Calculated properties

At the r2SCAN level, an O atom (bonded to 3 In; 3.74 Å from the defect) at interstitial H (charge -1; as a hydroxyl; nearest metals Zn at 2.3 Å, Ga at 2.3 Å, In at 2.5 Å, Ga at 2.8 Å and In at 2.8 Å) in a-InGaZnO$_{4}$ (cooling rate 3 K/ps) (remark: such values missed their lab check; a learned potential made the glass; it may ionize in a larger cell; metals trap two of the electrons, and in HSE06 such forms are almost never as stable as charge +1) shows a quadrupole coupling C_Q of ¹⁷O of 4.34 MHz and a field-gradient asymmetry η of 0.49.